Calculated properties

Within DFT (r2SCAN), Cu5 Ga1 Y6 (Cmmm) is found to have a volume-normalised absorption cross-section of a small spherical particle in water over 400–700 nm of 23 μm²/μm³ and a volume-normalised absorption cross-section of a small spherical particle in water over 700–1350 nm of 8.3 μm²/μm³. ordered Sr$_{0.5}$Ca$_{0.5}$ (P4/nmm) was studied in DFT (r2SCAN), where its volume-normalised absorption cross-section of a small spherical particle in water over 400–700 nm equals 80 μm²/μm³ and its volume-normalised absorption cross-section of a small spherical particle in water over 700–1350 nm equals 6.8 μm²/μm³. ordered Mg$_{0.75}$Zn$_{0.25}$Ga$_{3}$ (P4/mmm) was studied in DFT (r2SCAN), where its volume-normalised absorption cross-section of a small spherical particle in water over 400–700 nm equals 3.2 μm²/μm³ and its volume-normalised absorption cross-section of a small spherical particle in water over 700–1350 nm equals 0.70 μm²/μm³. Within DFT (r2SCAN), Ca1 Ga3 Ir2 (Cmcm) is found to have a volume-normalised absorption cross-section of a small spherical particle in water over 400–700 nm of 24 μm²/μm³ and a volume-normalised absorption cross-section of a small spherical particle in water over 700–1350 nm of 6.2 μm²/μm³. Within DFT (r2SCAN), Ga1 Sb1 Ti1 (P4/nmm) is found to have a volume-normalised absorption cross-section of a small spherical particle in water over 400–700 nm of 10 μm²/μm³ and a volume-normalised absorption cross-section of a small spherical particle in water over 700–1350 nm of 7.0 μm²/μm³. VWCr2 (Fm-3m) was studied in DFT (r2SCAN), where its volume-normalised absorption cross-section of a small spherical particle in water over 400–700 nm equals 7.6 μm²/μm³ and its volume-normalised absorption cross-section of a small spherical particle in water over 700–1350 nm equals 4.5 μm²/μm³. Within DFT (r2SCAN), Mo1 Ta2 (I4/mmm) is found to have a volume-normalised absorption cross-section of a small spherical particle in water over 400–700 nm of 11 μm²/μm³ and a volume-normalised absorption cross-section of a small spherical particle in water over 700–1350 nm of 5.0 μm²/μm³. Within DFT (r2SCAN), SrPd3In2 (P63/mmc) is found to have a volume-normalised absorption cross-section of a small spherical particle in water over 400–700 nm of 33 μm²/μm³ and a volume-normalised absorption cross-section of a small spherical particle in water over 700–1350 nm of 5.1 μm²/μm³. Ba2 Ga1 Si3 (Fmmm) was studied in DFT (r2SCAN), where its volume-normalised absorption cross-section of a small spherical particle in water over 400–700 nm equals 15 μm²/μm³ and its volume-normalised absorption cross-section of a small spherical particle in water over 700–1350 nm equals 13 μm²/μm³. Within DFT (r2SCAN), Cu3 Ru1 Sc4 (P4/mmm) is found to have a volume-normalised absorption cross-section of a small spherical particle in water over 400–700 nm of 22 μm²/μm³ and a volume-normalised absorption cross-section of a small spherical particle in water over 700–1350 nm of 8.6 μm²/μm³. Cu1 Ga1 Mg1 (P$\bar{6}$2m) was studied in DFT (r2SCAN), where its volume-normalised absorption cross-section of a small spherical particle in water over 400–700 nm equals 9.3 μm²/μm³ and its volume-normalised absorption cross-section of a small spherical particle in water over 700–1350 nm equals 3.6 μm²/μm³. Ag1 Au1 Nb1 (P4/nmm) was studied in DFT (r2SCAN), where its volume-normalised absorption cross-section of a small spherical particle in water over 400–700 nm equals 15 μm²/μm³ and its volume-normalised absorption cross-section of a small spherical particle in water over 700–1350 nm equals 3.7 μm²/μm³.